Calculated properties

CdBe2Se3 (Fdd2), Al_Be, Wyckoff 8a (0, 0, 0.5), at the chemical potential limit that most favors the defect | r2SCAN with HSE06 band edges | defect formation energy of the +1 charge state for E_F at the valence band edge: -1.56 eV | defect formation energy of the -1 charge state for E_F at the valence band edge: 4.36 eV
ordered CuGaSe1.5S0.5(1 1 0) (C2), top layer S, then Ga, from the bulk band edges | r2SCAN | ionization potential (IP): 5.28 eV
CaFe2O4-type SrY2O4, V_O, on the 4c site with fractional coordinates (0.49, 0.25, 0.28) | DD-RSH-CAM (remark: further charges may be stable) | transition level ε(1+/2+) measured from the VBM: 3.94 eV | transition level ε(1+/2+) measured down from the CBM: 2.88 eV | transition level ε(0/1+) measured from the VBM: 5.19 eV | transition level ε(0/1+) measured down from the CBM: 1.63 eV
GaO (P41212), O vacancy | r2SCAN with HSE06 band edges | transition level ε(0/2+) measured from the VBM: 1.42 eV | transition level ε(0/2+) measured down from the CBM: 3.45 eV | transition level ε(1-/0) measured from the VBM: 3.77 eV | transition level ε(1-/0) measured down from the CBM: 1.10 eV | transition level ε(2-/1-) measured from the VBM: 4.13 eV | transition level ε(2-/1-) measured down from the CBM: 0.73 eV